Compound	Space group	Case	Functional	Remark	Result
gaseous Ni(CO)3(NCMe)	-	name: (acetonitrile)tricarbonylnickel	ωB97M-V//ωB97X-D3(BJ)	-	positive-ion energy change on relaxing from the neutral's geometry -0.59 eV
GaK	No. 62	crystal structure from r²SCAN, cell edges b, c, a in order of increasing length	r2SCAN + spin-orbit coupling	-	ballistic-limit conductance per cross-sectional area, current crossing the (111) plane 0.205 ×10¹⁵ S/m²
clean tungsten (110) surface	-	reaction MoCl5 → MoCl4* + Cl* at a full inhibitor layer of pentanenitrile (bound by BuCN → C5H8N* + ½ H2; 2.7 per nm²), 1.48 nm² periodic slab model	r2SCAN+rVV10	not checked against measurements; an unconfirmed saddle; the inhibitors move aside, over an unknown barrier	transition-state level, with the zero of energy at the separated reactants -1.83 eV; transition-state energy relative to the adsorbed state 0.27 eV; inhibitor-induced shift in transition-state energy (inhibited minus uninhibited surface, each at its best site) 4.93 eV
amorphous InGaZnO4 of low density (5.53 g/cm³)	-	O atom (bonded to 3 In; 3.71 Å from the defect) at an O vacancy (charge +2; the missing O was bonded to 2 In and 1 Zn; nearest metals Zn at 2.8 Å, In at 2.9 Å, Zn at 3.2 Å, In at 3.3 Å and Ga at 3.6 Å)	r²SCAN	not checked against measurements; a learned potential made the glass; without the cell's charged background, about 0.2 eV higher per unit of positive charge; with the core hole its sign may differ	O 1s XPS binding energy shift (initial-state approximation) referenced to the mean of all O sites in the defect-free film -0.45 eV; initial-state O 1s core-level binding energy shift relative to the same atom in the defect-free structure 0.07 eV
tetragonal (P42/nmc) HfO₂:Ba with Ba at a cation-site fraction of 3.12% and compensating V_O at an O-site fraction of 1.56%	-	ε_xx = ε_yy = -1% referred to the polar phase's (111) plane, this phase's own lowest-energy orientation, one SQS realization, Hf₃₁BaO₆₃	r2SCAN+rVV10	the tetragonal cell is distorted, and is tetragonal only on average	mean Z* of Ba 2.79 e; mean Z* of Hf 5.25 e; mean Z* of O -2.63 e
amorphous 5:1:6 indium-gallium-zinc oxide	-	metal with a share of the trapped electrons at interstitial H (charge -1; with two electrons trapped on metals)	HSE06 ΔSCF on r2SCAN geometries	not checked against measurements; a learned potential made the glass; without the cell's charged background, about 0.2 eV higher per unit of positive charge; most sites may ionize in a larger cell; some sites aren't minima in HSE06; most sites include a lasting rearrangement of the glass; most sites are probably less stable than at charge +1	lower end of the range of Zn 2p binding-energy shifts ΔE_b at 7 Zn sites (zero at the Zn mean of the film without defects) -0.59 eV; highest Zn 2p core-level shift among 7 Zn sites, relative to the mean Zn 2p binding energy of the defect-free film 0.33 eV
tetragonal (P42/nmc) HfO₂:Sc with Sc at a cation-site fraction of 12.5% and compensating V_O at an O-site fraction of 3.12%	-	ε_xx = ε_yy = -2% referred to the polar phase's (001) plane, this phase's own lowest-energy orientation, one SQS realization, Hf₂₈Sc₄O₆₂	PBEsol	the same calculation in r2SCAN+rVV10 missed its lab check; the tetragonal cell is distorted, and is tetragonal only on average	mean static dielectric constant at fixed strain 34.1; static ε_33^S/ε_0 (axis 3 along both the film normal and the fourfold axis) 21.1; minimum principal static dielectric constant (clamped, constant strain) 21.0; intermediate principal value of the clamped static dielectric tensor 36.8; largest eigenvalue of the static dielectric tensor at fixed strain 44.3
clean (10-10) face of AlN	-	neutral Ga atom on Al's site, 1.23 nm² simulation cell	ωB97M-V//r2SCAN+rVV10	r2SCAN+rVV10 missed its lab check	energy change on moving the atom from the sixth layer to the top layer -0.31 eV; segregation energy from the 6th to the 2nd atomic layer, negative if favorable 0.09 eV; ΔE_seg from layer 6 to layer 3, negative when the atom prefers layer 3 -0.03 eV; segregation energy from layer 6 to layer 4, negative if favorable -0.01 eV